Simulation summary

W2HfTiO8 (Pmmm) | PET-MAD-S 1.6 (machine-learned potential) (remark: doubtful: the cell and its end members may not have kept one structure) | energy of mixing from WTiO4 and WHfO4 in the Pmmm structure: 5.662 meV/atom